Relaxed structures from a DFT study of a Ga vacancy near the interface of pseudomorphic Al0.25Ga0.75N on GaN(0001)

They can include metastable forms and reference structures, such as a clean host or a free molecule. Learned potentials proposed many of the starting structures, and made any amorphous part.

A periodic cell (Al20Ga139N160, charge +2, net moment 1 μB), relaxed in HSE06:
319
Lattice="12.7344 0 0 0 11.0283 0 0 0 25.7721" pbc="T T T"
N 3.337 1.931 0.601
N 6.42 1.838 0.703
N 9.593 1.837 0.677
N 11.203 4.536 0.731
N 1.606 4.607 0.718
N 4.81 4.631 0.698
N 7.983 4.591 0.71
N 9.573 7.335 0.712
N 0.022 7.372 0.672
N 3.18 7.372 0.695
N 6.386 7.371 0.661
N 4.801 10.127 0.679
N 7.978 10.119 0.697
N 11.114 10.109 0.709
N 0.157 1.681 0.989
Ga 7.979 0.932 1.34
Ga 4.757 0.975 1.299
Ga 3.214 3.65 1.296
Ga 6.377 3.672 1.331
Ga 4.826 6.419 1.333
Ga 7.96 6.424 1.335
Ga 11.141 6.38 1.345
Ga 6.417 9.195 1.33
Ga 11.099 0.893 1.405
Ga 0.078 3.661 1.423
Ga 9.562 3.666 1.351
Ga 1.601 6.43 1.357
Ga 3.49 9.058 1.443
Ga 9.505 9.164 1.356
Ga 12.463 9.065 1.454
N 1.031 0.738 1.636
N 1.354 0.946 3.013
N 4.733 0.928 3.263
N 7.924 0.926 3.292
N 11.065 0.92 3.331
N 3.155 3.708 3.265
N 6.345 3.689 3.286
N 9.529 3.685 3.301
N 12.707 3.716 3.344
N 7.937 6.445 3.288
N 11.126 6.447 3.292
N 1.572 6.453 3.297
N 4.753 6.462 3.283
N 3.146 9.223 3.277
N 6.338 9.202 3.28
N 9.522 9.194 3.299
N 12.685 9.183 3.308
Ga 3.142 1.871 3.806
Ga 6.33 1.855 3.923
Ga 4.756 4.607 3.923
Ga 7.932 4.606 3.936
Ga 6.351 7.365 3.941
Ga 9.524 7.355 3.945
Ga 1.534 10.143 3.868
Ga 7.929 10.123 3.944
Ga 4.772 10.15 3.945
Ga 9.486 1.858 3.965
Ga 12.619 1.891 3.951
Ga 1.583 4.611 3.953
Ga 11.103 4.617 3.959
Ga 3.16 7.349 3.955
Ga 12.714 7.329 3.973
Ga 11.079 10.127 3.984
N 3.121 1.835 5.785
N 1.561 10.139 5.813
N 6.331 1.848 5.873
N 12.7 1.848 5.875
N 9.515 1.851 5.903
N 1.568 4.612 5.891
N 4.747 4.606 5.872
N 7.933 4.606 5.885
N 11.114 4.61 5.9
N 3.159 7.37 5.884
N 6.344 7.363 5.884
N 9.529 7.361 5.889
N 12.713 7.363 5.899
N 4.749 10.119 5.875
N 7.932 10.118 5.888
N 11.113 10.117 5.906
Ga 1.56 0.934 6.514
Ga 4.729 0.938 6.496
Ga 7.919 0.929 6.537
Ga 11.105 0.932 6.544
Ga 3.157 3.674 6.501
Ga 6.34 3.687 6.525
Ga 9.52 3.69 6.544
Ga 12.71 3.693 6.535
Ga 1.573 6.443 6.545
Ga 4.754 6.441 6.53
Ga 7.935 6.441 6.534
Ga 11.115 6.445 6.548
Ga 3.152 9.212 6.514
Ga 6.342 9.198 6.534
Ga 9.517 9.194 6.547
Ga 12.714 9.207 6.526
N 4.745 0.931 8.449
N 1.571 0.927 8.457
N 7.934 0.926 8.481
N 11.122 0.928 8.483
N 3.164 3.675 8.454
N 6.347 3.685 8.475
N 9.531 3.686 8.487
N 12.716 3.683 8.48
N 1.576 6.442 8.483
N 4.755 6.441 8.474
N 7.94 6.442 8.48
N 11.125 6.444 8.489
N 3.157 9.204 8.461
N 6.344 9.2 8.477
N 9.53 9.198 8.49
N 12.721 9.203 8.469
Ga 3.162 1.845 9.114
Ga 6.34 1.845 9.114
Ga 9.527 1.847 9.125
Ga 12.716 1.845 9.123
Ga 1.579 4.599 9.118
Ga 4.753 4.6 9.114
Ga 7.939 4.604 9.125
Ga 11.124 4.604 9.129
Ga 3.167 7.364 9.12
Ga 6.348 7.36 9.121
Ga 9.531 7.358 9.132
Ga 12.719 7.363 9.124
Ga 1.573 10.122 9.122
Ga 4.753 10.124 9.11
Ga 7.936 10.118 9.128
Ga 11.127 10.117 9.125
N 3.171 1.843 11.062
N 6.352 1.84 11.067
N 9.54 1.843 11.072
N 12.725 1.84 11.073
N 1.585 4.601 11.07
N 4.76 4.601 11.067
N 7.949 4.602 11.075
N 11.131 4.602 11.078
N 3.174 7.359 11.07
N 6.356 7.358 11.069
N 9.54 7.354 11.08
N 12.725 7.36 11.071
N 1.579 10.118 11.071
N 4.764 10.118 11.064
N 7.945 10.116 11.077
N 11.136 10.115 11.075
Ga 1.584 0.926 11.717
Ga 4.761 0.925 11.713
Ga 7.948 0.926 11.714
Ga 11.131 0.925 11.717
Ga 3.174 3.678 11.713
Ga 6.355 3.681 11.7
Ga 9.54 3.679 11.717
Ga 12.726 3.681 11.704
Ga 1.582 6.44 11.714
Ga 4.766 6.439 11.712
Ga 7.946 6.439 11.718
Ga 11.136 6.44 11.719
Ga 3.174 9.198 11.703
Ga 6.354 9.194 11.713
Ga 9.541 9.196 11.707
Ga 12.726 9.194 11.719
N 6.365 3.679 13.647
N 1.62 0.938 13.676
N 4.742 0.938 13.673
N 7.987 0.94 13.673
N 11.112 0.938 13.677
N 3.181 3.643 13.672
N 9.549 3.644 13.675
N 12.733 3.678 13.651
N 1.56 6.453 13.674
N 4.802 6.453 13.672
N 7.928 6.453 13.675
N 11.172 6.454 13.678
N -0.001 9.159 13.678
N 3.18 9.194 13.651
N 6.364 9.159 13.673
N 9.55 9.193 13.654
Ga -0.001 1.842 14.292
Al 3.182 1.84 14.277
Ga 6.366 1.843 14.287
Al 9.55 1.841 14.276
Ga 1.589 4.596 14.288
Ga 4.776 4.596 14.287
Ga 7.957 4.596 14.289
Ga 11.143 4.596 14.29
Al 0 7.355 14.28
Ga 3.183 7.356 14.289
Al 6.366 7.354 14.273
Ga 9.55 7.356 14.291
Ga 1.592 10.111 14.294
Ga 4.772 10.11 14.29
Ga 7.959 10.112 14.288
Ga 11.141 10.111 14.293
N 3.189 1.838 16.176
N 9.559 1.839 16.174
N 6.376 1.873 16.246
N 1.567 4.577 16.247
N 4.813 4.577 16.245
N 7.938 4.577 16.248
N 11.18 4.577 16.25
N 0.006 7.354 16.181
N 6.375 7.351 16.17
N 7.998 10.092 16.248
N 0.008 1.872 16.253
N 3.189 7.388 16.251
N 9.559 7.386 16.251
N 1.628 10.091 16.257
N 4.75 10.09 16.25
N 11.121 10.091 16.255
Ga 1.606 0.923 16.849
Ga 4.779 0.924 16.84
Ga 7.976 0.923 16.845
Ga 11.142 0.924 16.846
Al 0.007 3.677 16.843
Ga 3.191 3.671 16.843
Al 6.377 3.676 16.839
Ga 9.559 3.667 16.85
Ga 1.591 6.434 16.845
Ga 4.792 6.436 16.84
Ga 7.96 6.435 16.845
Ga 11.155 6.434 16.848
Al 3.19 9.189 16.846
Ga 6.377 9.18 16.84
Al 9.558 9.188 16.844
Ga 0.007 9.182 16.853
N 0.013 3.673 18.741
N 6.385 3.675 18.735
N 9.567 9.185 18.744
N 1.639 0.933 18.824
N 4.763 0.937 18.802
N 8.012 0.936 18.809
N 11.125 0.936 18.812
N 3.197 3.64 18.806
N 9.569 3.635 18.816
N 1.572 6.444 18.811
N 4.825 6.449 18.802
N 7.944 6.448 18.808
N 11.188 6.444 18.815
N 6.386 9.149 18.803
N 0.015 9.151 18.831
N 3.194 9.187 18.752
Ga 0.009 1.848 19.399
Al 3.208 1.841 19.391
Ga 6.389 1.846 19.397
Al 9.569 1.836 19.413
Ga 1.596 4.583 19.409
Ga 4.801 4.588 19.396
Ga 7.97 4.588 19.404
Ga 11.166 4.584 19.416
Al 0.013 7.339 19.401
Ga 3.2 7.344 19.391
Al 6.386 7.348 19.398
Ga 9.566 7.353 19.405
Ga 1.614 10.104 19.407
Ga 4.795 10.106 19.386
Ga 7.982 10.104 19.4
Ga 11.143 10.11 19.402
N 3.22 1.844 21.286
N 9.586 1.83 21.315
N 0.016 7.334 21.304
N 6.392 7.346 21.295
N 0.018 1.874 21.372
N 6.399 1.872 21.36
N 1.57 4.565 21.38
N 4.836 4.572 21.359
N 7.954 4.57 21.37
N 11.204 4.562 21.392
N 3.205 7.367 21.361
N 9.576 7.381 21.376
N 1.647 10.087 21.43
N 4.777 10.086 21.352
N 8.016 10.088 21.367
N 11.123 10.097 21.382
Ga 4.804 0.922 21.948
Ga 1.631 0.975 21.917
Al 3.248 9.16 21.91
Ga 12.716 9.155 21.912
Ga 7.992 0.921 21.964
Ga 11.167 0.929 21.991
Al 0.023 3.659 22.002
Ga 3.213 3.675 21.959
Al 6.393 3.67 21.963
Ga 9.571 3.662 21.974
Ga 1.606 6.421 21.962
Ga 4.815 6.424 21.956
Ga 7.973 6.428 21.962
Ga 11.164 6.418 21.974
Ga 6.399 9.175 21.951
Al 9.564 9.181 21.965
N 3.235 9.167 23.844
N 1.681 0.944 23.926
N 4.784 0.927 23.897
N 8.037 0.936 23.927
N 0.038 3.611 23.932
N 3.207 3.646 23.905
N 9.581 3.63 23.939
N 6.393 3.672 23.86
N 1.577 6.446 23.934
N 7.948 6.446 23.928
N 11.209 6.433 23.946
N 4.834 6.452 23.921
N 0.016 9.145 23.941
N 6.396 9.146 23.917
N 9.579 9.178 23.868
N 11.176 0.94 23.985
Ga 1.631 10.11 24.057
Ga 6.399 1.841 24.524
Al 9.585 1.837 24.546
Ga 1.622 4.576 24.535
Ga 4.804 4.583 24.52
Ga 7.977 4.585 24.525
Ga 11.18 4.562 24.543
Al 0.026 7.335 24.532
Ga 3.21 7.331 24.5
Al 6.393 7.349 24.526
Ga 9.571 7.339 24.522
Ga 4.818 10.12 24.491
Ga 7.987 10.108 24.509
Ga 11.142 10.106 24.521
Ga 0.093 1.78 24.623
Al 3.256 1.854 24.571

A periodic cell (Al20Ga139N160, charge +2, net moment 1 μB), relaxed in HSE06:
319
Lattice="12.7344 0 0 0 11.0283 0 0 0 25.7721" pbc="T T T"
N 9.515 1.871 0.646
N 6.326 1.835 0.711
N 1.53 4.546 0.707
N 4.7 4.521 0.724
N 7.918 4.602 0.703
N 11.111 4.638 0.692
N 6.351 7.322 0.666
N 0.032 7.44 0.68
N 3.159 7.355 0.717
N 9.555 7.386 0.707
N 4.817 10.071 0.716
N 7.973 10.113 0.704
N 11.183 10.191 0.7
N 2.96 1.541 0.854
N 1.742 10.429 0.891
Ga 11.166 1.036 1.249
Ga 7.959 0.922 1.328
Ga 12.647 3.602 1.262
Ga 9.519 3.701 1.317
Ga 1.564 6.427 1.341
Ga 4.766 6.4 1.335
Ga 7.959 6.44 1.331
Ga 11.153 6.477 1.328
Ga 6.412 9.147 1.34
Ga 9.573 9.224 1.341
Ga 4.831 0.836 1.379
Ga 3.091 3.643 1.381
Ga 6.344 3.67 1.354
Ga 3.28 9.157 1.388
Ga 12.731 9.274 1.374
N 2.003 0.673 1.491
N 1.776 0.813 2.886
N 11.178 0.922 3.215
N 0.013 3.649 3.223
N 4.832 0.883 3.3
N 7.989 0.91 3.278
N 3.186 3.651 3.295
N 6.378 3.662 3.297
N 9.56 3.673 3.269
N 1.6 6.414 3.284
N 4.793 6.408 3.283
N 7.977 6.428 3.283
N 11.165 6.433 3.276
N 3.24 9.148 3.307
N 0.026 9.19 3.289
N 6.402 9.166 3.289
N 9.582 9.192 3.285
Ga 12.714 1.851 3.847
Ga 3.266 1.824 3.885
Ga 6.415 1.832 3.944
Ga 9.569 1.842 3.91
Ga 1.589 4.58 3.921
Ga 4.796 4.581 3.938
Ga 7.972 4.593 3.93
Ga 11.145 4.592 3.905
Ga 0.013 7.337 3.935
Ga 3.205 7.305 3.944
Ga 6.387 7.331 3.938
Ga 9.566 7.349 3.926
Ga 1.643 10.042 3.883
Ga 7.986 10.1 3.933
Ga 11.159 10.115 3.918
Ga 4.828 10.075 3.96
N 0.048 1.811 5.787
N 3.191 1.811 5.82
N 1.618 10.115 5.819
N 6.389 1.828 5.883
N 9.579 1.829 5.857
N 1.601 4.581 5.861
N 4.786 4.579 5.879
N 7.975 4.585 5.876
N 11.164 4.582 5.853
N 0.018 7.347 5.873
N 3.196 7.336 5.882
N 6.38 7.337 5.883
N 9.569 7.344 5.874
N 4.8 10.092 5.89
N 7.979 10.1 5.878
N 11.163 10.107 5.859
Ga 1.615 0.904 6.509
Ga 4.796 0.905 6.518
Ga 7.984 0.908 6.525
Ga 11.168 0.91 6.5
Ga 0.016 3.66 6.5
Ga 3.192 3.659 6.507
Ga 6.385 3.668 6.53
Ga 9.568 3.668 6.515
Ga 1.603 6.42 6.525
Ga 4.791 6.419 6.533
Ga 7.977 6.423 6.527
Ga 11.158 6.422 6.518
Ga 0.019 9.188 6.504
Ga 3.203 9.177 6.518
Ga 6.394 9.174 6.535
Ga 9.57 9.181 6.522
N 1.603 0.911 8.449
N 11.163 0.916 8.447
N 0.01 3.659 8.449
N 4.783 0.913 8.462
N 7.974 0.912 8.47
N 3.191 3.661 8.454
N 6.378 3.669 8.476
N 9.563 3.669 8.462
N 1.601 6.421 8.468
N 4.784 6.424 8.476
N 7.971 6.427 8.473
N 11.155 6.424 8.464
N 0.017 9.187 8.452
N 3.19 9.184 8.464
N 6.38 9.182 8.478
N 9.567 9.185 8.47
Ga 0.013 1.829 9.113
Ga 3.194 1.83 9.113
Ga 6.379 1.829 9.116
Ga 9.566 1.833 9.109
Ga 1.601 4.583 9.109
Ga 4.781 4.585 9.117
Ga 7.972 4.589 9.118
Ga 11.154 4.586 9.11
Ga 0.01 7.347 9.109
Ga 3.192 7.343 9.118
Ga 6.378 7.343 9.121
Ga 9.563 7.344 9.117
Ga 1.601 10.103 9.115
Ga 4.786 10.103 9.115
Ga 7.972 10.103 9.12
Ga 11.159 10.106 9.108
N 0.006 1.831 11.062
N 3.186 1.833 11.06
N 6.371 1.83 11.068
N 9.559 1.834 11.059
N 1.597 4.591 11.061
N 4.774 4.591 11.068
N 7.967 4.592 11.07
N 11.147 4.592 11.063
N 3.187 7.346 11.068
N 6.371 7.347 11.069
N 9.556 7.346 11.069
N 0.005 7.351 11.058
N 1.594 10.108 11.065
N 4.781 10.107 11.067
N 7.962 10.107 11.07
N 11.152 10.109 11.061
Ga 1.597 0.917 11.715
Ga 4.777 0.916 11.714
Ga 7.966 0.917 11.713
Ga 11.146 0.917 11.712
Ga 0.004 3.672 11.701
Ga 3.185 3.669 11.714
Ga 6.37 3.672 11.702
Ga 9.556 3.67 11.712
Ga 1.592 6.43 11.71
Ga 4.779 6.43 11.715
Ga 7.962 6.431 11.715
Ga 11.15 6.431 11.711
Ga 0.004 9.185 11.712
Ga 3.187 9.187 11.703
Ga 6.371 9.185 11.714
Ga 9.557 9.188 11.701
N 6.363 3.676 13.649
N 12.732 3.676 13.648
N 9.55 9.191 13.648
N 1.619 0.936 13.673
N 4.741 0.936 13.673
N 7.986 0.937 13.672
N 11.111 0.937 13.672
N 3.179 3.641 13.673
N 9.549 3.642 13.672
N 1.559 6.45 13.671
N 4.801 6.45 13.674
N 7.926 6.451 13.675
N 11.171 6.451 13.671
N 3.18 9.19 13.65
N 6.364 9.156 13.674
N 12.733 9.156 13.672
Al 3.18 1.838 14.28
Ga 6.363 1.84 14.292
Al 9.547 1.839 14.277
Ga 12.731 1.841 14.293
Ga 1.587 4.595 14.293
Ga 4.773 4.594 14.293
Ga 7.953 4.594 14.291
Ga 11.141 4.595 14.29
Ga 3.18 7.354 14.293
Al 6.363 7.353 14.278
Ga 9.549 7.355 14.29
Al 12.732 7.353 14.278
Ga 1.591 10.108 14.293
Ga 4.77 10.109 14.294
Ga 7.958 10.109 14.291
Ga 11.139 10.109 14.291
N 3.174 1.841 16.179
N 9.541 1.841 16.176
N 6.356 7.356 16.178
N 12.728 7.357 16.178
N 6.355 1.876 16.253
N 12.725 1.878 16.254
N 1.553 4.582 16.254
N 4.794 4.581 16.254
N 7.917 4.58 16.252
N 11.164 4.583 16.251
N 3.174 7.391 16.255
N 9.543 7.391 16.251
N 1.614 10.096 16.254
N 4.735 10.095 16.255
N 7.979 10.095 16.252
N 11.105 10.095 16.252
Ga 7.954 0.927 16.85
Ga 11.124 0.927 16.849
Al 6.354 3.679 16.849
Ga 9.54 3.673 16.848
Al 12.725 3.682 16.848
Ga 7.942 6.441 16.848
Al 9.542 9.195 16.847
Ga 1.589 0.927 16.853
Ga 4.756 0.926 16.855
Ga 3.173 3.671 16.855
Ga 1.576 6.441 16.856
Ga 4.771 6.44 16.854
Ga 11.142 6.443 16.85
Al 3.174 9.194 16.853
Ga 6.356 9.186 16.852
Ga 12.726 9.187 16.853
N 12.72 3.687 18.749
N 9.538 9.2 18.747
N 1.606 0.946 18.821
N 4.722 0.943 18.823
N 7.971 0.946 18.816
N 11.092 0.945 18.816
N 3.165 3.642 18.823
N 9.534 3.648 18.813
N 6.346 3.682 18.75
N 1.546 6.458 18.826
N 4.789 6.456 18.822
N 7.911 6.46 18.813
N 11.164 6.463 18.816
N 3.168 9.198 18.756
N 6.349 9.16 18.819
N 12.723 9.163 18.821
Al 3.163 1.844 19.419
Al 9.53 1.847 19.406
Ga 6.345 1.851 19.414
Ga 12.714 1.856 19.403
Ga 1.571 4.598 19.418
Ga 4.76 4.596 19.418
Ga 7.933 4.599 19.405
Ga 11.131 4.603 19.406
Ga 3.169 7.369 19.42
Al 6.35 7.357 19.411
Ga 9.535 7.368 19.406
Al 12.721 7.364 19.416
Ga 1.584 10.116 19.417
Ga 4.753 10.113 19.42
Ga 7.95 10.113 19.407
Ga 11.123 10.114 19.412
N 3.15 1.841 21.328
N 9.523 1.85 21.305
N 6.344 7.356 21.309
N 12.722 7.375 21.32
N 6.331 1.88 21.387
N 12.702 1.894 21.375
N 1.541 4.582 21.397
N 4.772 4.579 21.393
N 7.897 4.586 21.372
N 11.152 4.596 21.376
N 3.164 7.407 21.396
N 9.533 7.402 21.374
N 1.608 10.115 21.398
N 4.721 10.1 21.398
N 7.973 10.099 21.375
N 11.101 10.104 21.389
Ga 1.55 0.948 21.97
Ga 4.735 0.93 21.988
Ga 7.937 0.931 21.962
Ga 11.107 0.942 21.96
Ga 3.157 3.662 21.993
Al 6.34 3.684 21.973
Ga 9.523 3.685 21.957
Al 12.703 3.691 21.968
Ga 1.567 6.447 21.974
Ga 4.762 6.442 21.975
Ga 7.934 6.447 21.963
Ga 11.132 6.458 21.966
Al 3.161 9.207 21.992
Ga 6.353 9.185 21.966
Al 9.535 9.202 21.967
Ga 12.726 9.203 21.983
N 7.95 0.949 23.929
N 11.064 0.964 23.936
N 6.333 3.681 23.875
N 9.519 3.66 23.92
N 12.691 3.7 23.876
N 4.781 6.447 23.947
N 1.54 6.458 23.946
N 7.911 6.465 23.929
N 11.172 6.492 23.935
N 6.354 9.149 23.933
N 3.147 9.221 23.918
N 9.544 9.21 23.869
N 4.676 0.943 23.983
N 1.525 0.987 23.974
N 3.143 3.592 23.996
N 0.018 9.197 23.983
Ga 6.329 1.851 24.523
Al 9.499 1.866 24.519
Ga 1.555 4.597 24.522
Ga 4.744 4.579 24.534
Ga 7.923 4.607 24.519
Ga 11.102 4.634 24.509
Al 6.351 7.347 24.535
Ga 3.162 7.362 24.528
Ga 9.534 7.377 24.522
Al 12.732 7.384 24.545
Ga 4.774 10.1 24.533
Ga 7.95 10.116 24.518
Ga 11.123 10.133 24.516
Ga 1.591 10.192 24.542
Al 3.093 1.788 24.57
Ga 12.637 1.898 24.576

A periodic cell (Al20Ga139N160, charge +1), relaxed in HSE06:
319
Lattice="12.7344 0 0 0 11.0283 0 0 0 25.7721" pbc="T T T"
N 3.391 1.96 0.583
N 12.525 1.965 0.631
N 1.595 9.867 0.631
N 6.373 1.841 0.705
N 9.543 1.838 0.663
N 1.59 4.606 0.708
N 4.783 4.6 0.705
N 7.956 4.592 0.708
N 11.137 4.602 0.707
N 3.191 7.348 0.708
N 12.727 7.347 0.665
N 6.37 7.353 0.663
N 9.545 7.355 0.707
N 4.782 10.106 0.707
N 7.96 10.109 0.707
N 11.13 10.104 0.708
Ga 7.962 0.917 1.335
Ga 6.37 3.676 1.346
Ga 9.546 3.671 1.334
Ga 4.793 6.438 1.335
Ga 7.953 6.432 1.333
Ga 11.133 6.439 1.336
Ga 1.587 6.451 1.336
Ga 6.379 9.178 1.335
Ga 9.536 9.183 1.349
Ga 4.811 0.892 1.358
Ga 11.092 0.889 1.36
Ga 0.004 3.736 1.371
Ga 3.179 3.725 1.358
Ga 3.237 9.169 1.372
Ga 12.68 9.165 1.36
N 4.778 0.915 3.298
N 7.958 0.918 3.291
N 11.129 0.915 3.299
N 3.182 3.684 3.298
N 6.365 3.675 3.299
N 9.549 3.673 3.291
N 12.732 3.687 3.307
N 1.588 6.435 3.293
N 4.779 6.435 3.291
N 7.955 6.434 3.291
N 11.138 6.436 3.291
N 3.19 9.185 3.307
N 6.365 9.189 3.292
N 9.548 9.191 3.301
N 12.723 9.183 3.299
N 1.586 0.917 3.554
Ga 6.376 1.841 3.94
Ga 9.536 1.841 3.944
Ga 4.784 4.603 3.94
Ga 7.958 4.598 3.934
Ga 11.128 4.604 3.941
Ga 3.188 7.34 3.942
Ga 12.727 7.34 3.945
Ga 6.37 7.353 3.94
Ga 9.544 7.352 3.937
Ga 7.956 10.109 3.938
Ga 3.231 1.867 3.952
Ga 12.678 1.868 3.952
Ga 1.591 4.602 3.951
Ga 1.588 10.048 3.953
Ga 4.782 10.106 3.951
Ga 11.133 10.106 3.952
N 3.188 1.842 5.899
N 6.366 1.838 5.889
N 9.547 1.838 5.892
N 12.724 1.843 5.9
N 1.59 4.597 5.896
N 4.774 4.596 5.889
N 7.957 4.595 5.887
N 11.139 4.597 5.89
N 3.183 7.35 5.891
N 6.366 7.353 5.89
N 9.548 7.352 5.889
N 12.732 7.351 5.893
N 1.589 10.1 5.901
N 4.775 10.109 5.896
N 7.957 10.11 5.889
N 11.14 10.109 5.897
Ga 1.589 0.919 6.531
Ga 4.78 0.917 6.54
Ga 7.956 0.918 6.535
Ga 11.133 0.917 6.541
Ga 3.184 3.684 6.54
Ga 6.367 3.677 6.533
Ga 9.547 3.677 6.533
Ga 12.73 3.684 6.541
Ga 1.59 6.436 6.537
Ga 4.776 6.433 6.534
Ga 7.957 6.432 6.531
Ga 11.137 6.434 6.535
Ga 3.188 9.185 6.541
Ga 6.369 9.189 6.535
Ga 9.545 9.188 6.535
Ga 12.726 9.186 6.541
N 1.59 0.919 8.48
N 4.774 0.919 8.486
N 7.957 0.919 8.484
N 11.14 0.919 8.487
N 3.182 3.678 8.486
N 6.365 3.676 8.485
N 9.549 3.677 8.483
N 12.732 3.678 8.489
N 1.59 6.434 8.485
N 4.774 6.433 8.483
N 7.957 6.433 8.482
N 11.14 6.434 8.484
N 3.183 9.19 8.489
N 6.366 9.191 8.484
N 9.548 9.19 8.486
N 12.732 9.19 8.487
Ga 3.182 1.838 9.123
Ga 6.367 1.838 9.127
Ga 9.548 1.839 9.124
Ga 12.733 1.837 9.126
Ga 1.591 4.597 9.128
Ga 4.774 4.597 9.126
Ga 7.958 4.596 9.124
Ga 11.138 4.597 9.127
Ga 3.183 7.35 9.128
Ga 6.366 7.352 9.123
Ga 9.548 7.351 9.125
Ga 12.732 7.351 9.125
Ga 1.589 10.11 9.126
Ga 4.776 10.11 9.127
Ga 7.956 10.11 9.126
Ga 11.14 10.11 9.128
N -0.001 1.836 11.077
N 3.182 1.839 11.072
N 6.366 1.836 11.078
N 9.549 1.839 11.073
N 1.593 4.597 11.079
N 4.772 4.597 11.078
N 7.96 4.597 11.077
N 11.139 4.597 11.078
N 3.183 7.35 11.079
N -0.001 7.353 11.074
N 6.366 7.353 11.072
N 9.55 7.35 11.077
N 1.588 10.112 11.077
N 4.777 10.111 11.079
N 7.955 10.111 11.078
N 11.144 10.111 11.079
Ga 1.593 0.921 11.718
Ga 4.772 0.921 11.718
Ga 7.96 0.921 11.718
Ga 11.139 0.921 11.718
Ga 3.183 3.674 11.718
Ga 6.366 3.677 11.706
Ga 9.549 3.675 11.718
Ga 12.733 3.677 11.707
Ga 1.589 6.435 11.719
Ga 4.777 6.435 11.718
Ga 7.956 6.435 11.717
Ga 11.143 6.435 11.718
Ga -0.001 9.189 11.718
Ga 3.182 9.191 11.707
Ga 6.366 9.188 11.718
Ga 9.549 9.191 11.707
N 1.621 0.937 13.676
N 4.744 0.937 13.676
N 7.988 0.937 13.676
N 11.112 0.937 13.676
N 3.183 3.642 13.676
N 9.55 3.642 13.675
N -0.001 3.677 13.652
N 6.366 3.677 13.652
N 1.561 6.451 13.676
N 4.805 6.451 13.675
N 7.928 6.451 13.675
N 11.172 6.452 13.676
N -0.001 9.157 13.676
N 3.182 9.191 13.652
N 6.366 9.156 13.675
N 9.55 9.191 13.652
Ga -0.001 1.841 14.291
Al 3.183 1.839 14.278
Ga 6.367 1.841 14.291
Al 9.55 1.839 14.277
Ga 1.589 4.595 14.291
Ga 4.776 4.595 14.291
Ga 7.957 4.595 14.291
Ga 11.143 4.595 14.291
Al -0.001 7.353 14.277
Ga 3.183 7.355 14.291
Al 6.367 7.353 14.277
Ga 9.55 7.355 14.291
Ga 1.593 10.11 14.291
Ga 4.773 10.109 14.291
Ga 7.96 10.109 14.29
Ga 11.14 10.109 14.291
N 3.183 1.839 16.173
N 9.551 1.839 16.172
N 0 1.874 16.248
N 6.367 1.874 16.247
N 1.561 4.579 16.248
N 4.805 4.579 16.247
N 7.929 4.579 16.246
N 11.172 4.579 16.247
N -0.001 7.354 16.172
N 3.184 7.389 16.247
N 6.367 7.353 16.171
N 9.55 7.388 16.247
N 1.622 10.093 16.248
N 4.745 10.093 16.247
N 7.989 10.093 16.246
N 11.112 10.093 16.248
Ga 1.599 0.924 16.847
Ga 4.768 0.924 16.846
Ga 7.966 0.924 16.845
Ga 11.135 0.924 16.846
Al -0.001 3.678 16.843
Ga 3.184 3.669 16.846
Al 6.367 3.678 16.842
Ga 9.55 3.669 16.846
Ga 1.584 6.439 16.845
Ga 4.783 6.439 16.845
Ga 7.952 6.438 16.847
Ga 11.149 6.439 16.846
Ga -0.001 9.183 16.846
Al 3.183 9.191 16.842
Ga 6.368 9.183 16.845
Al 9.55 9.191 16.842
N -0.001 3.678 18.737
N 6.368 3.678 18.735
N 3.183 9.191 18.737
N 9.549 9.191 18.736
N 1.624 0.939 18.808
N 4.744 0.939 18.806
N 7.992 0.938 18.804
N 11.11 0.939 18.806
N 3.184 3.641 18.806
N 9.55 3.64 18.805
N 1.559 6.454 18.803
N 4.809 6.454 18.804
N 7.927 6.453 18.806
N 11.174 6.454 18.805
N 0 9.154 18.806
N 6.368 9.153 18.804
Ga -0.001 1.848 19.401
Al 3.185 1.84 19.402
Ga 6.37 1.848 19.4
Al 9.549 1.84 19.401
Ga 1.585 4.595 19.398
Ga 4.785 4.594 19.4
Ga 7.953 4.593 19.404
Ga 11.147 4.594 19.402
Al -0.001 7.352 19.401
Ga 3.184 7.359 19.401
Al 6.368 7.353 19.403
Ga 9.55 7.361 19.404
Ga 1.598 10.106 19.401
Ga 4.771 10.105 19.398
Ga 7.966 10.107 19.403
Ga 11.134 10.106 19.399
N 3.185 1.841 21.299
N 9.549 1.841 21.294
N -0.001 7.352 21.294
N 6.369 7.353 21.296
N 0 1.878 21.369
N 6.371 1.878 21.362
N 1.559 4.582 21.36
N 4.811 4.58 21.362
N 7.928 4.578 21.367
N 11.172 4.579 21.364
N 3.185 7.389 21.363
N 9.55 7.391 21.366
N 1.624 10.091 21.369
N 4.747 10.089 21.359
N 7.991 10.092 21.366
N 11.107 10.09 21.361
Ga 1.599 0.925 21.945
Ga 4.778 0.92 21.947
Ga 3.185 3.68 21.947
Ga 7.967 0.924 21.961
Ga 11.129 0.921 21.952
Al -0.001 3.685 21.954
Al 6.369 3.678 21.964
Ga 9.55 3.669 21.963
Ga 1.585 6.441 21.961
Ga 4.785 6.44 21.961
Ga 7.952 6.438 21.963
Ga 11.148 6.439 21.962
Al 3.19 9.188 21.954
Ga 6.37 9.182 21.962
Al 9.549 9.19 21.964
Ga 12.727 9.18 21.952
N 1.626 0.941 23.937
N 4.749 0.934 23.908
N 7.994 0.939 23.924
N 11.105 0.935 23.914
N 3.182 3.649 23.908
N 9.553 3.637 23.926
N 0.003 3.687 23.852
N 6.367 3.676 23.863
N 1.558 6.459 23.926
N 4.811 6.455 23.924
N 7.925 6.452 23.925
N 11.176 6.455 23.925
N 3.192 9.191 23.851
N 6.368 9.151 23.925
N 9.55 9.191 23.863
N 12.728 9.152 23.914
Al 3.194 1.846 24.465
Ga 6.37 1.843 24.517
Al 9.55 1.839 24.529
Ga 12.732 1.847 24.469
Ga 1.589 4.599 24.515
Ga 4.782 4.596 24.517
Ga 7.955 4.593 24.522
Ga 11.146 4.596 24.518
Ga 3.188 7.359 24.518
Al 6.37 7.352 24.531
Ga 9.549 7.357 24.521
Al 12.732 7.355 24.529
Ga 1.597 10.106 24.468
Ga 4.776 10.107 24.515
Ga 7.963 10.108 24.52
Ga 11.135 10.107 24.516
